1. SrMnIn3 in #221, uniaxial [001] strain of +2%: r2SCAN+rVV10 net magnetization 0.0 μB/atom
2. Pt5Ni4Au in #123: r2SCAN+rVV10 net magnetization 0.5 μB/atom